formula & case & functional & remark & Hf 4f7/2 relative binding energy (substrate line set to zero) [eV] \\
\hline
hydroxylated monoclinic HfO$_2$(-111) surface (2.3 terminal OH/nm², 2.3 bridging OH/nm²) & surface Hf atom (bonded to 6 O, and to N of the adsorbate; 1.5 Å below the adsorbate-free surface's top heavy atom; one of 2 alike) beside the adsorbed product of the step O-Hf(NEtMe)3* + O → O-Hf(NEtMe)2(NMeCHMe)* + OH (earlier: Hf(NEtMe)4 binds at O-H and loses NEtMe as HNEtMe), coverage 0.76 × 10¹⁴ cm⁻² & PBEsol ΔSCF on r2SCAN+rVV10 geometries & its lab check passed, but had no case like this; the product may have lower forms; less sure, as electrons probably drifted into a level that the hole pulls down; less sure for a transition metal in a compound & 0.11 \\